First-principles data

[HSE06 ΔSCF on r2SCAN+rVV10 geometries] hydroxyl-covered monoclinic ZrO2(-111) with a bridging OH density of 4.5 × 10¹⁴ cm⁻², surface Zr atom (bonded to 6 O; 1.8 Å below the adsorbate-free surface's top heavy atom) beside reacted HfCp(NMe2)3 (turned into C11H24HfN3 (with H from the slab, on O)), coverage 0.75 per nm² (remark: its lab check passed, but had no case like this; its calibration, in a metal, may not carry over; other products may be lower; less sure, as electrons probably drifted into a level that the hole pulls down; less sure for a transition metal in a compound): binding energy Eb of the zirconium 3d5/2 level with respect to the vacuum level of the surface without adsorbates (calibrated to one measured line) = 186.19 eV
[HSE06 + transition-state theory with a kT/h prefactor] near-interface dangling-bond defect on a Si atom bonded to three other Si atoms, in HfO2/SiO2 on (001) silicon, 0.6 Å into the Si from interface 4, the lower (001) face of Si against SiO2, total charge 0, reaction: Si• + HF → Si-F + H (remark: one path at one site in one model; the released atom ends up bonded, not free; not checked against measurements): base-10 logarithm of the reverse rate constant (s⁻¹) including zero-point energy at 125 °C = -2.9, base-10 logarithm of the reverse rate constant (s⁻¹) including zero-point energy at 400 °C = 3.8
[rev-vdW-DF2//r2SCAN+rVV10] InMe3 adsorbed on fluorinated bixbyite In2O3(111), with 3.4 bridging F per nm², coverage 0.56 per nm², reacted: split into InC2H6 (on F and O) and CH3 (on O), 1 In-C bond opened (remark: not checked against measurements; electrons probably enter the slab's conduction band, so it's sensitive to the cell and method; other products may be lower): reaction energy for chemisorption from the gas, with reaction at the surface (negative = exothermic) = -2.16 eV
[a mean-field microkinetic model on RPBE//rev-vdW-DF2 (worse than guessing on published processes)] thermal ALD of Ru on the Ru(10-15) surface from bis(cyclopentadienyl)ruthenium and N2H4, doses: 10 Pa for 2 s then 100 Pa for 10 s, with 5 s purges (remark: this model missed its lab check; every site acts as a step edge in the model; the precursor already loosens a ligand as it lands; the model has no sink for the precursor's carbon, so any that stays limits growth; no growth of Ru, with solid C favoured; that may be false, as this functional puts deposition too far uphill): net Ru growth per cycle at 100 °C = 0.00 atoms/nm², net Ru growth per cycle at 200 °C = 0.00 atoms/nm², net Ru growth per cycle at 300 °C = 0.00 atoms/nm²
[r2SCAN] low-density non-crystalline InGaZnO4 (mass density 4.75 g/cm³), O atom (bonded to 3 In; 3.05 Å from the defect) at an O vacancy holding one H (charge +1; as H on metal; the missing O was bonded to 3 In; nearest metals In at 2.0 Å, In at 2.2 Å, In at 2.3 Å, Ga at 3.2 Å and Zn at 3.6 Å) (remark: not checked against measurements; a learned potential made the glass; without the cell's charged background, about 0.2 eV higher per unit of positive charge; with the core hole its sign may differ): O 1s binding energy shift in the initial-state approximation, relative to the O mean in the pristine film = -0.02 eV, O 1s BE shift (initial state only, same atom, defective minus pristine) = 0.25 eV
[transition-state theory on ωB97M-V//r2SCAN+rVV10] hydroxylated m-HfO2(-111), OH_t = 2.3 nm⁻² and OH_br = 2.3 nm⁻² (t = terminal, br = bridging), reaction O-H* + Ta(NMe2)5 → O-Ta(NMe2)4* + HNMe2 (first ligand exchange), 1.31 nm² cell (remark: r2SCAN+rVV10 missed its lab check on barriers; a barrierless path may exist; the products lie above the transition state): log10[k(100 °C)/s⁻¹], starting from the adsorbed state = 11.6, log10[k(200 °C)/s⁻¹], starting from the adsorbed state = 11.9, log10[k(300 °C)/s⁻¹], starting from the adsorbed state = 12.0, log10[k(400 °C)/s⁻¹], starting from the adsorbed state = 12.1
[ωB97X-D3(BJ)] gaseous SiF2I⁺, singlet, cation of: difluoroiodosilyl radical: ZPVE = 0.203 eV
[r2SCAN+rVV10//rev-vdW-DF2] Al(N(CH3)2)(CH3)2 adsorbate on Al3Sc(111) with mixed Al/Sc termination (remark: the same calculation in rev-vdW-DF2 missed its lab check on binding energies): Gibbs adsorption energy within the harmonic approximation at 200 °C and 10 Pa = -0.25 eV, Gibbs adsorption energy within the harmonic approximation at 300 °C and 10 Pa = 0.06 eV, Gibbs adsorption energy within the harmonic approximation at 400 °C and 10 Pa = 0.36 eV
[PBEsol] isolated Mo atom on bare Si(100) with tilted surface dimers in p(2×2) order (remark: the same calculation in r2SCAN+rVV10 missed its lab check on barriers; it lies within the top layers, so is no ordinary adatom; probably depends on the cell's size; assumes that the spin changes freely along the path): ΔE_hop, easy direction = 2.307 eV
[RPBE-D3//r2SCAN+rVV10] CH4 adsorbed on monolayer WSe2 (freestanding), coverage 0.66 per nm², intact (remark: not checked against measurements): adsorption energy (negative if bound) = -0.15 eV
[PBEsol + defect scattering theory] NbSi2 (niobium disilicide) [P6222], substitutional Al impurity at the Si site (Al_Si) (remark: not checked against measurements): Tr(Δρ0)/(3c) (c → 0) = 5.76 μΩ cm per at.%
[harmonic transition-state theory on RPBE//rev-vdW-DF2] reaction AlH(CH3)2* + RuF5* → AlH(CH3)2F* + RuF4* on the Al-terminated RuAl(100) surface: log₁₀(k1/s⁻¹), forward step, per site with θ = 1 for each adsorbed reactant, T = 200 °C = 7.0, log₁₀(k1/s⁻¹), forward step, per site with θ = 1 for each adsorbed reactant, T = 300 °C = 8.2, log₁₀(k1/s⁻¹), forward step, per site with θ = 1 for each adsorbed reactant, T = 400 °C = 9.0, log10 of the reverse reaction rate per site in s⁻¹ at unit coverages and 300 °C = -8.5